DFT results

The band of the antisymmetric Si-C stretch of CH3 bonded to Si (mixed with the skeletal bend at Si bonded to two C, Cl and O; rock of CH3 bonded to Si; one mode per cell) at the reacting site after the step O-H* + SiMe3Cl → O-SiMe2Cl* + CH4 on (101)-oriented alpha-cristobalite SiO2 with 4.9 Q3 Si-OH surface sites per nm² (1.6 nm² cell) was studied in r2SCAN+rVV10 (remark: the product may have lower forms), where its fraction of the band's vibrational character from the assigned motion equals 59 %.